Compound	System	Functional	Remark	Result
InGaZnO4 in the amorphous state	In atom (bonded to 5 O at 2.05 to 2.30 Å), quenched structure 4, no defects	LAK on r²SCAN geometries	such values missed their lab check, which had only other elements; a learned potential made the glass; the sign means little, as η is near 1	quadrupole coupling C_Q of ¹¹⁵In 239 MHz
In-Ga-Zn oxide (amorphous, 2:2:1 metal atomic ratio)	In atom (bonded to 5 O at 2.08 to 2.15 Å), quenched structure 8, no defects	r²SCAN with semicore states	such values missed their lab check, which had only other elements; a learned potential made the glass	quadrupole coupling C_Q of ¹¹⁵In -123 MHz
In-Ga-Zn oxide (amorphous, 3:2:1 metal atomic ratio)	In atom (bonded to 4 O; to 5 O without the defect; 2.62 Å from the defect) at an O vacancy holding two H (charge +2; as one H on metal and a hydroxyl; the missing O was bonded to 2 In and 1 Zn; nearest metals In at 1.9 Å, Zn at 2.3 Å, In at 2.6 Å, Ga at 2.9 Å and Ga at 3.3 Å)	r2SCAN meta-GGA	such values missed their lab check, which had only other elements; a learned potential made the glass	quadrupole coupling C_Q of ¹¹⁵In 204 MHz; field-gradient asymmetry η 0.79
non-crystalline In-Ga oxide of metal composition In:Ga = 2:1	In atom (bonded to 6 O at 2.14 to 2.45 Å), quenched structure 2, no defects	r²SCAN with semicore states	such values missed their lab check, which had only other elements; a learned potential made the glass; the sign means little, as η is near 1	quadrupole coupling C_Q of ¹¹⁵In -202 MHz
In-Ga-Zn oxide (amorphous, 10:1:1 metal atomic ratio)	In atom (bonded to 6 O; to 5 O without the defect; 3.73 Å from the defect) at an O vacancy (charge 0; the missing O was bonded to 3 In; nearest metals In at 1.7 Å, In at 2.1 Å, In at 2.1 Å, In at 3.1 Å and In at 3.6 Å)	HSE06 on r²SCAN geometries	such values missed their lab check, which had only other elements; a learned potential made the glass	quadrupole coupling C_Q of ¹¹⁵In 267 MHz
In-Ga-Zn oxide (amorphous, 1:1:2 metal atomic ratio)	In atom (bonded to 5 O; 2.09 Å from the defect) at an O vacancy (charge +2; the missing O was bonded to 3 In and 1 Zn; nearest metals In at 2.1 Å, In at 2.2 Å, Zn at 2.4 Å, In at 2.8 Å and Zn at 3.5 Å)	r2SCAN meta-GGA	such values missed their lab check, which had only other elements; a learned potential made the glass; includes a lasting rearrangement of the glass	quadrupole coupling C_Q of ¹¹⁵In 242 MHz; field-gradient asymmetry η 0.82
non-crystalline In-Zn oxide of metal composition In:Zn = 5:1	In atom (bonded to 5 O at 2.12 to 2.28 Å), quenched structure 1, no defects	HSE06 on r²SCAN geometries	such values missed their lab check, which had only other elements; a learned potential made the glass; the sign means little, as η is near 1	quadrupole coupling C_Q of ¹¹⁵In -196 MHz
In-Ga-Zn oxide (amorphous, 2:1:2 metal atomic ratio)	In atom (bonded to 4 O at 2.02 to 2.17 Å), quenched structure 2, no defects	r2SCAN meta-GGA	such values missed their lab check, which had only other elements; a learned potential made the glass	quadrupole coupling C_Q of ¹¹⁵In 347 MHz; field-gradient asymmetry η 0.33
non-crystalline In-Ga oxide of metal composition In:Ga = 3:1	In atom (bonded to 5 O; to 6 O without the defect; 3.44 Å from the defect) at interstitial H (charge -1; as H on metal; nearest metals In at 1.9 Å, In at 2.0 Å, Ga at 3.0 Å, In at 3.1 Å and In at 3.4 Å)	LAK on r²SCAN geometries	such values missed their lab check, which had only other elements; a learned potential made the glass; usually not the lowest form at this charge; includes a lasting rearrangement of the glass	quadrupole coupling C_Q of ¹¹⁵In -293 MHz
non-crystalline In-Ga oxide of metal composition In:Ga = 1:2	In atom (bonded to 6 O; 2.95 Å from the defect) at interstitial H (charge +1; as a hydroxyl; nearest metals Ga at 2.4 Å, Ga at 2.5 Å, In at 2.6 Å, In at 2.9 Å and In at 3.1 Å)	r2SCAN meta-GGA	such values missed their lab check, which had only other elements; a learned potential made the glass	quadrupole coupling C_Q of ¹¹⁵In -134 MHz; field-gradient asymmetry η 0.84
In-Ga-Zn oxide (amorphous, 2:1:1 metal atomic ratio)	In atom (bonded to 5 O and 1 H; to 6 O without the defect; 2.07 Å from the defect) at an O vacancy holding two H (charge +2; as one H on metal and a hydroxyl; the missing O was bonded to 3 In and 1 Zn; nearest metals Zn at 1.8 Å, In at 2.1 Å, In at 2.4 Å, In at 2.4 Å and Ga at 3.8 Å)	HSE06 on r²SCAN geometries	such values missed their lab check, which had only other elements; a learned potential made the glass	quadrupole coupling C_Q of ¹¹⁵In 346 MHz
non-crystalline In-Zn oxide of metal composition In:Zn = 1:3	In atom (bonded to 5 O; to 6 O without the defect; 2.43 Å from the defect) at an O vacancy holding one H (charge +1; as H on metal; the missing O was bonded to 2 In and 2 Zn; nearest metals Zn at 1.8 Å, In at 2.2 Å, In at 2.4 Å, Zn at 2.6 Å and Zn at 3.0 Å)	r2SCAN meta-GGA	such values missed their lab check, which had only other elements; a learned potential made the glass	quadrupole coupling C_Q of ¹¹⁵In -119 MHz; field-gradient asymmetry η 0.85